Calculated properties

Q: What does transition-state theory on HSE06-D3(BJ)//r2SCAN+rVV10 give for the reaction O-Si(nPr)(OMe)2* + H2O → O-Si(nPr)(OH)(OMe)* + MeOH (co-reactant's ligand exchange; following O-H* + Si(nPr)(OMe)3 → O-Si(nPr)(OMe)2* + MeOH; the grafted Si is bonded to one O of the surface) on amorphous SiO2 with 4.1 OH per nm² (1.45 nm² cell) (remark: r2SCAN+rVV10 missed its lab check on barriers; one patch of a glass that a learned potential made)?
A: The log10 of the rate constant of crossing the barrier in s⁻¹ (from the adsorbed state, 300 °C) is 3.2 and the log10 of the rate constant of crossing the barrier in s⁻¹ (from the adsorbed state, 400 °C) is 4.4.

Q: What does transition-state theory on HSE06-D3(BJ)//r2SCAN+rVV10 give for the reaction SiCl4(g) → SiCl3* + Cl* (dissociative adsorption) at two bonded surface atoms (bare Si and bare Si) on otherwise hydrogen-terminated Si(110) surface (in-plane supercell area 1.25 nm²) (remark: r2SCAN+rVV10 missed its lab check on barriers)?
A: The log10 of the rate constant of crossing the barrier in s⁻¹ (from the adsorbed state, 800 °C) is 10.1 and the log10 of the rate constant of crossing the barrier in s⁻¹ (from the adsorbed state, 1000 °C) is 10.4.

Q: What does transition-state theory on r2SCAN+rVV10 give for the reaction Ge2H6(g) → Ge2H5* + H* (dissociative adsorption) at the two atoms of one dimer (bare Ge and bare Ge) on H/Si(001)-(2×1), H-covered everywhere but the reaction site (in-plane supercell area 2.36 nm²) (remark: this method missed its lab check on barriers)?
A: The log10 of the rate constant of crossing the barrier in s⁻¹ (from the adsorbed state, 800 °C) is 10.1 and the log10 of the rate constant of crossing the barrier in s⁻¹ (from the adsorbed state, 1000 °C) is 10.4.

Q: What does transition-state theory on r2SCAN+rVV10 give for the reaction O-H* + HfCl4 → O-HfCl3* + HCl (first ligand exchange) on hydroxylated m-ZrO2(-111) with 4.5 bridging OH groups per nm² (in-plane supercell area 1.33 nm²) (remark: this method missed its lab check on barriers; a more strongly bound state lies off this path; the products lie above the transition state)?
A: The log10 of the rate constant of crossing the barrier in s⁻¹ (from the adsorbed state, 100 °C) is 0.5, the log10 of the rate constant of crossing the barrier in s⁻¹ (from the adsorbed state, 200 °C) is 3.0, the log10 of the rate constant of crossing the barrier in s⁻¹ (from the adsorbed state, 300 °C) is 4.6 and the log10 of the rate constant of crossing the barrier in s⁻¹ (from the adsorbed state, 400 °C) is 5.7.

Q: What does transition-state theory on r2SCAN+rVV10 give for the reaction SiH2Cl* + H* → SiH2* + HCl(g) (elimination from an adsorbed fragment; the group's Cl leaves with the other site's H, and its Si atom bonds to that site) at an atom of a step's edge and the lower terrace's nearest (Si-SiH2Cl and C-H) on H-covered 4H-SiC(000-1) with bilayer steps, apart from the reacting sites (in-plane supercell area 2.62 nm²) (remark: not checked against measurements)?
A: The log10 of the rate constant of crossing the barrier in s⁻¹ (1100 °C) is 2.5, the log10 of the rate constant of crossing the barrier in s⁻¹ (1350 °C) is 4.1 and the log10 of the rate constant of crossing the barrier in s⁻¹ (1600 °C) is 5.4.

Task: estimate the transition-state theory on RPBE//r2SCAN+rVV10 result for the reaction SiH3* → SiH2* + H* (decomposition of an adsorbed fragment; the group's H moves to a surface Si atom that is three or more bonds from its site, and its Si atom bonds to a surface Si atom that is two bonds from its site) at the two atoms of one dimer (Si-SiH3 and Si-H) on Si(001)-2×1 surface with a single subsurface P atom beneath the reactive site, otherwise clean (in-plane supercell area 2.36 nm²) (remark: r2SCAN+rVV10 missed its lab check on barriers; a bare dimer is flat rather than buckled in some state; a lower path may exist; its electronic state is in doubt).
Answer: log10 of the rate constant of crossing the barrier in s⁻¹ (400 °C) 5.2, log10 of the rate constant of crossing the barrier in s⁻¹ (600 °C) 6.9, log10 of the rate constant of crossing the barrier in s⁻¹ (800 °C) 8.0 and log10 of the rate constant of crossing the barrier in s⁻¹ (1000 °C) 8.8

Q: What does transition-state theory on RPBE//r2SCAN+rVV10 give for the etch step *MoO2 + *Cl → MoO2Cl(g) (the Mo is an adatom, and takes Cl from the terrace) on Mo(110) with a terrace Cl coverage of 3.6 nm⁻² (1.12 nm² slab cell) (remark: not checked against measurements; a higher saddle may lie on the way; the products lie above the transition state)?
A: The log10 of the rate constant of crossing the barrier in s⁻¹ (25 °C) is 7.3, the log10 of the rate constant of crossing the barrier in s⁻¹ (250 °C) is 9.6 and the log10 of the rate constant of crossing the barrier in s⁻¹ (600 °C) is 10.9.

Task: estimate the transition-state theory on ωB97M-V//r2SCAN+rVV10 result for the reaction O-H* + O-HfCl3* → (O)2HfCl2* + HCl (later ligand exchange; following O-H* + HfCl4 → O-HfCl3* + HCl; the grafted Hf is bonded to two O and one OH of the surface) on monoclinic HfO2(-111) ALD starting surface with 2.3 terminal hydroxyls and 2.3 bridging hydroxyls (OH) per nm² (in-plane supercell area 1.31 nm²) (remark: r2SCAN+rVV10 missed its lab check on barriers; the products lie above the transition state).
Answer: log10 of the rate constant of crossing the barrier in s⁻¹ (100 °C) -7.5, log10 of the rate constant of crossing the barrier in s⁻¹ (200 °C) -3.0, log10 of the rate constant of crossing the barrier in s⁻¹ (300 °C) -0.1 and log10 of the rate constant of crossing the barrier in s⁻¹ (400 °C) 2.0

Task: estimate the transition-state theory on HSE06-D3(BJ)//r2SCAN+rVV10 result for the ligand transfer F* + AlCl(CH3)2 → Cl* + AlF(CH3)2, which hands Cl to a top Zr atom (originally bonded to 6 F; already with 1 Cl in place of as many F) on (100) surface of β-ZrF4 (1.54 nm² slab cell) (remark: r2SCAN+rVV10 missed its lab check on barriers; a higher saddle may lie on the way; a lower path may exist; the products lie above the transition state).
Answer: log10 of the rate constant of crossing the barrier in s⁻¹ (from the adsorbed state, 150 °C) 4.7, log10 of the rate constant of crossing the barrier in s⁻¹ (from the adsorbed state, 250 °C) 6.1 and log10 of the rate constant of crossing the barrier in s⁻¹ (from the adsorbed state, 350 °C) 7.1

Task: estimate the transition-state theory on r2SCAN+rVV10 result for the etch step *PtCl + *Cl → PtCl2(g) (the Pt is an adatom, and takes Cl from the terrace) on Pt(111) with 5.6 Cl per nm² on its terrace (1.07 nm² cell) (remark: not checked against measurements; its electronic state is in doubt; the products lie above the transition state; the saddle may be that of another motion).
Answer: log10 of the rate constant of crossing the barrier in s⁻¹ (25 °C) 11.2, log10 of the rate constant of crossing the barrier in s⁻¹ (250 °C) 11.9 and log10 of the rate constant of crossing the barrier in s⁻¹ (600 °C) 12.2

Q: What does transition-state theory on rev-vdW-DF2//r2SCAN+rVV10 give for the reaction WCl5 → WCl4* + Cl* (dissociative adsorption) on pristine Rh(111) surface (in-plane supercell area 0.99 nm²) (remark: r2SCAN+rVV10 missed its lab check on barriers; its electronic state is in doubt; r2SCAN+rVV10's magnetism here may be an artefact)?
A: The log10 of the rate constant of crossing the barrier in s⁻¹ (from the adsorbed state, 100 °C) is 11.3, the log10 of the rate constant of crossing the barrier in s⁻¹ (from the adsorbed state, 200 °C) is 11.6, the log10 of the rate constant of crossing the barrier in s⁻¹ (from the adsorbed state, 300 °C) is 11.8 and the log10 of the rate constant of crossing the barrier in s⁻¹ (from the adsorbed state, 400 °C) is 11.9.

Q: What does transition-state theory on r2SCAN+rVV10 give for the etch step (*N)SiF3 + HF(g) + HF(g) → *NH + HF(g) + SiF4(g) (HF breaking the last Si-N back bond, with a second HF as the proton's relay; once the site has reacted with 2 HF) on β-Si3N4(0001) with surface group densities of 6.0 nm⁻² for OH and 6.0 nm⁻² for NH (A_cell = 1.50 nm²) (remark: this method missed its lab check on barriers; the surface is metastable, as it has a lower form)?
A: The log10 of the rate constant of crossing the barrier in s⁻¹ (from the adsorbed state, 25 °C) is -11.6, the log10 of the rate constant of crossing the barrier in s⁻¹ (from the adsorbed state, 250 °C) is -1.6 and the log10 of the rate constant of crossing the barrier in s⁻¹ (from the adsorbed state, 600 °C) is 3.7.